Within r²SCAN, Sr2Lu2AgAuS6 (Amm2) is found to have a hole effective mass mh* harmonically averaged over directions of 0.656 m₀, a maximum phonon frequency at Γ (simulation cell) of 316.9 cm⁻¹ and a formation energy referenced to the Cmcm phases of SrLuAuS3 and SrLuAgS3 of -0.786 meV atom⁻¹.